compound  space group  case  method  remark  result
wurtzite AlN  -  Li_Al–Hf_Al, charge 0, spin 1/2, about C1 symmetry, nucleus: Al with 4 N at 1.87 to 1.89 Å, 1.89 Å from the atom with the most spin, the lower in isotropic coupling's size of 2 such  PBEsol on HSE06 geometries  the sign means little, as η is near 1  quadrupole coupling eQVzz/h of ²⁷Al 2.60 MHz
alpha-Al2O3  R-3c  Ge on Al's site next to La on Al's site, charge 0, spin 1/2, about C1 symmetry, nucleus: Al with 6 O at 1.80 to 2.01 Å, 3.03 Å from the atom with the most spin  r2SCAN on HSE06 geometries  this charge is never the stable one  quadrupole coupling eQVzz/h of ²⁷Al 5.56 MHz; net spin on the atom (in its Voronoi cell) -0.001 electrons